Computed values

We ran DFT-HSE06 on a thin film exposing the (101) face of RuIrCu (ca. 10 Å thick, outermost copper exchanged for rhodium) and found that its theoretical band gap is 0.00 eV.

When the (0001) Pt3Pd2Zn4 surface in No. 164 (8.0 Å slab) is calculated with r2SCAN+rVV10+SOC (remark: doubtful), the density of states within about 0.2 eV of the Fermi level is 0.282 states/eV per atom.

When Zr_Nb (site 1 of 5) in Nb14ZnSn in No. 123 (site fraction 1/28) is calculated with DFT-HSE06, the substitution energy is 0.80 eV.

When CaGaAl2 in No. 62 is calculated with DFT-HSE06, the density of states within about 0.4 eV of the Fermi level is 0.227 states/eV per atom.

When AgMnTiS4 in Imma is calculated with MGGAC, the density of states within about 0.4 eV of the Fermi level is 0.314 states/eV per atom and the largest spin moment on one atom is 3.686 μB.

We ran DFT-r2SCAN on neutral Ge_Pt (site 2 of 5) in Mg3Pt12Ge in No. 123 (calculated in a cell of 32 atoms) and found that its density of states within about 0.4 eV of the Fermi level is 0.610 states/eV per atom.

When CdHg3ZnTe5 in Imm2 is calculated with DFT-PBEsol, the volume is 33.1 Å³/atom.

We ran HSE06+D3(BJ) on a two-dimensional (2D) nanosheet of ordered Sb2Se0.5Te2.5 in No. 10 (N = 2 layers) and found that its theoretical band gap is 0.69 eV.

When Fe_In (site 3 of 3) in In6NPAs4 in No. 5 (site fraction 1/24) is calculated with PET-OMat-S (machine-learned potential), the substitution energy is 1.20 eV.

When DyWB4 in No. 55 is calculated with DFT-HSE06, the largest spin moment on one atom is 5.009 μB.

When Hg_In (site 1 of 4) in ordered In0.5Ga0.5Se0.875Te0.125 in No. 6 (site fraction 1/8) is calculated with DFT (LDA) (remark: doubtful: it includes the strain energy of another functional's geometry), the substitution energy is 0.94 eV.

When Pb3ZrTiSnO9 in No. 8 is calculated with AM05 (remark: doubtful), the mean electron mass is 0.43 m_e.

When the (10-10) Y3PtPd2In3 surface in No. 189 (13.1 Å slab) is calculated with MACE-MPA-0 (machine-learned potential), the surface energy is 1.11 J/m2.

When I_Se (site 1 of 3) in MgZr4Se8 in No. 12 (site fraction 1/16) is calculated with DFT-r2SCAN, the substitution energy is 0.91 eV.

When Pt substituting for Au (site 4 of 4) in CaAu4Al8Si in P4mm (1 in 8) is calculated with AM05 (remark: doubtful: it includes the strain energy of another functional's geometry), the substitution energy is -0.97 eV.

When B substituting for N (next to 3 Hf and 3 Nb) in Hf2NbCr2N5 in R3m (1 in 20) is calculated with DFT-r2SCAN, the lattice constant a is 3.117 Å, the lattice constant c is 37.55 Å, the mean distance from the doped site to its 6 nearest neighbours is 2.182 Å and the change in volume per atom is 0.827 %.

We ran DFT-HSE06 on neutral Hf_Ta (next to 4 Hf, 4 Si and 7 Ta) in HfTa3Si2 in No. 42 (36-atom host supercell, chemical potentials taken from the elemental phases) (remark: doubtful: it includes the strain energy of another functional's geometry) and found that its defect formation energy is -0.16 eV.

We ran r2SCAN+D3(BJ) on ZrTi5C6 in No. 123 and found that its density of states within about 0.4 eV of the Fermi level is 0.138 states/eV per atom.

When neutral V_Pt in Sc2Pt2In in No. 127 (30-atom host supercell, chemical potentials taken from the elemental phases) is calculated with OFR2 (remark: doubtful: it includes the strain energy of another functional's geometry), the defect formation energy is 2.09 eV.

When RuRh7 in No. 225 is calculated with vdW-DF3-opt1, the density of states within about 0.4 eV of the Fermi level is 1.322 states/eV per atom.

When Si_Al (next to 6 Al, 6 Cu and 2 Ni) in Ir2NiCu2Al5 in No. 38 (site fraction 1/20) is calculated with PBEsol+DMFT, the largest lasting moment of a d shell in the paramagnet is 0.039 μB and the largest instantaneous moment of a d shell is 0.926 μB.

We ran mBEEF on Pd substituting for Ir in ZrIr2Zn in Fm-3m (1 in 16) (remark: doubtful: it includes the strain energy of another functional's geometry) and found that its substitution energy is -0.05 eV.

We ran DFT-r2SCAN on the (101) Rh2Co3 surface in No. 139 (10.3 Å slab) and found that its net moment is 1.49 μB/atom.

We ran MS-PBEl on neutral V_Fe in ScFe2CP in No. 63 (30-atom host supercell, chemical potentials taken from the elemental phases) (remark: doubtful: it includes the strain energy of another functional's geometry) and found that its defect formation energy is 2.14 eV.

We ran DFT-PBEsol on Zn substituting for Ag in Ba5Ag2Sn in Fmmm (1 in 8) and found that its substitution energy is 0.25 eV.

We ran DFT-PBEsol on neutral V_Ni (site 2 of 4) in Ni9CuSi2 in No. 123 (calculated in a cell of 48 atoms) and found that its mean outward shift of the defect site's first shell of neighbours is -0.041 Å and its largest shift of a host atom is 0.094 Å.

We ran DFT-r2SCAN on Cd_Fe (site 2 of 2) in hexagonal BaFeO3 (site fraction 1/6) and found that its density of states within about 0.4 eV of the Fermi level is 0.133 states/eV per atom, its spin polarisation near the Fermi level is 3.16 %, its net spin moment of the cell is 18 μB and its largest spin moment on one atom is 3.757 μB.

We ran MACE-MPA-0 (machine-learned potential) on Zr2PdPtGe2 in No. 26 and found that its bulk modulus is 162 GPa.

When a thin film exposing the (11-20) face of RuCu (thickness ≈ 8 Å) is calculated with DFT-PBEsol, the density of states within about 0.2 eV of the Fermi level is 1.312 states/eV per atom.

We ran DFT-PBEsol on ordered Si0.5Ge0.5C in No. 31 and found that its bulk modulus is 189 GPa.

When Sn_Pt in L12 TiPt3 in No. 221 (site fraction 1/24) is calculated with DFT-PBEsol, the substitution energy is 1.93 eV.

We ran MS-PBEl on the (010) ordered HfZr0.5Ti0.5N surface in No. 38 (3.7 Å slab) and found that its work function is 3.62 eV.